DFT results

## cubic Ni3Ge(110)/orthorhombic GeSe(100) stack
r²SCAN+rVV10 results
d_min (film–substrate): 2.24 Å
interface dipole: 0.49 eV

## Sb(0001) on rock salt-type TaN(001)
r²SCAN+rVV10 results
reversible work per unit area to separate the interface into two free surfaces: 1.36 J m-2
work of adhesion (limited to the metal's work of cohesion): 0.60 J m-2
contact angle: 0 degrees
interlayer distance at the interface: 2.69 Å

## film of a-Ti0.8Mg0.2O1.54N0.17 on 4H-SiC
r²SCAN with hybrid band edges results
remark: a learned potential made the glass; this method failed a lab check: barrier for electrons
barrier height for electrons going from 4H-SiC to Ti0.8Mg0.2O1.54N0.17: -0.456 eV

## cubic Mo(110) deposited on cubic Ba2MgWO6(110)
r²SCAN+rVV10 with HSE06 band edges results
remark: this method failed a lab check: a barrier's change between two metals on one substrate
n-type SBH: 0.26 eV
p-type SBH: 4.03 eV

## tetragonal InGaAs2(100) [zincblende (110)]/SiO2(100) (I-42d) stack
r²SCAN+rVV10 results
d_min (film–substrate): 1.86 Å

## cubic VIr3(110)/tetragonal ScVO4(101) stack
r²SCAN+rVV10 results
remark: this method failed a lab check: work of separation
work per unit area to separate the interface into two free surfaces: 1.74 J m-2

## c-BN(001)–WB2 interface
r²SCAN results
interface energy per unit area: 4.64 J m-2

## yttrium substitution for nickel at the NiSi(001)/Si(001) interface, 2D concentration of 0.56×10¹⁴ atoms per cm²
r²SCAN results
remark: another sort of site lies lower; an idealized interface; this method failed its lab check
electron Schottky barrier height shift, doped minus undoped: -0.11 eV